First-principles data

| crystal | space group | theory | density of states within about 0.2 eV of the Fermi level [states/eV per atom] |
|---|---|---|---|
| AuGaSSe | P-6m2 | PBE+D3 | 0.348 |